Calculated properties

| crystal | symmetry | functional | calculated band gap [eV] |
|---|---|---|---|
| ordered HgSn0.5Ge0.5P2 | I-4, #82 | r2SCAN | 0.18 |